DFT results

Q: What does DFT (PBE) give for a (010)-oriented surface of Ba2PdO3 in Immm (film 6.2 angstroms in thickness)?
A: The workfunction is 3.2 eV.

Task: estimate the DFT (r2SCAN) result for a (0001)-oriented surface of hcp Pd in P63/mmc (film 13.7 angstroms in thickness).
Answer: density of states within about 0.2 eV of the Fermi energy 2.089 states/eV per atom

Task: estimate the r2SCAN+D3(BJ) result for a sheet of Janus SnSSe in P3m1 (5 layers) (remark: doubtful).
Answer: valence band maximum below the vacuum level 6.7 eV

Task: estimate the DFT (PBE) result for a (111)-oriented surface of fcc Au (film 11.8 angstroms in thickness).
Answer: workfunction 5.2 eV
In the lab, it shows a work function of 5.3 eV (single crystal, (111) face).